Crystal; Functional; Remark; Adsorption energy from the free atom (negative if bound) [eV]
single tungsten adatom on Ta(110) whose surface layer is a quarter Ti; PBEsol; "the same calculation in r2SCAN+rVV10 missed its lab check on metal adatoms; the added element's arrangement is assumed"; -7.273
isolated Co atom adsorbed on Cu(111) covered by two pseudomorphic Ni overlayers; PBEsol; "the same calculation in r2SCAN+rVV10 missed its lab check on metal adatoms; the added element's arrangement is assumed"; -4.471
Ag adatom on Os(0001); r2SCAN+rVV10; this method missed its lab check on metal adatoms; -3.127
Cu adatom on Ag(100); r2SCAN+rVV10; this method missed its lab check on metal adatoms; -3.056
a single Co adatom on two layers of pseudomorphic Rh on Ru(0001); r2SCAN+rVV10; "this method missed its lab check on metal adatoms; the program warned about an electronic state; the slab's magnetism may be an artefact; the added element's arrangement is assumed"; -3.994
S adatom on Al(111); r2SCAN+rVV10; not checked against measurements; -5.212
a single Ti adatom on Re(0001); RPBE; the same calculation in r2SCAN+rVV10 missed its lab check on metal adatoms; -4.985
a single Ta adatom on bare ZrN(100); RPBE; "the same calculation in r2SCAN+rVV10 missed its lab check on metal adatoms; the program warned about an electronic state"; -3.911